Computed values

DFT-r2SCAN predicts that Sc2CS in P63/mmc has a shear modulus of elasticity of 99 GPa and an E of 238 GPa.